Simulation summary

orthorhombic CuSn₃Sr₂ [Fmmm] by r2SCAN => V_zz at the Cu nucleus 2.72 ×10²¹ V/m², η of the EFG at Cu 0.07, size of the Cu NMR quadrupolar coupling C_Q 14.5 MHz, highest Cu NQR frequency 7.25 MHz
C5H7Br3N2 [P21/c] by r2SCAN with spin–orbit coupling => spin-splitting energy ΔE (VB) 0.00 meV, spin-splitting parameter α of the valence band 0.00 eV Å, magnitude of the conduction-band spin splitting 0.00 meV, conduction-band spin-splitting coefficient α 0.00 eV Å